crystal & symmetry & method & result \\
\hline
BaEu(OH)2Cl2 & P3m1, no. 156 & r²SCAN shifted to the HSE06 gap & index of refraction at 589 nm for light polarized perpendicular to the c-axis 1.72; n (E ∥ c, λ = 589 nm) 1.71 \\
C18H30CoN8O10 & P-1 & r²SCAN+rVV10 & net magnetization 0.060 T \\